Computed values

harmonic transition-state theory on RPBE//rev-vdW-DF2 gives CH3NCO(a) → CH3N(a) + CO(a) on the ruthenium (10-11) surface a log10 of the forward rate constant in s⁻¹ (200 °C) of 9.7, a log10 of the forward rate constant in s⁻¹ (300 °C) of 10.3, a log10 of the forward rate constant in s⁻¹ (400 °C) of 10.8, a log10 of the backward rate constant in s⁻¹ (300 °C, per site at unit coverages) of -1.5 and a log10 of the reaction probability per collision from the gas (300 °C) of 0.0.
harmonic transition-state theory on optB88-vdW//rev-vdW-DF2 predicts that MoF* dissociation to Mo* and F* on the Mo(110) surface (remark: the same calculation in rev-vdW-DF2 missed its lab check on barriers) has a log10 of the forward rate constant in s⁻¹ (200 °C) of 6.8, a log10 of the forward rate constant in s⁻¹ (300 °C) of 7.8, a log10 of the forward rate constant in s⁻¹ (400 °C) of 8.5 and a log10 of the backward rate constant in s⁻¹ (300 °C, per site at unit coverages) of 9.3.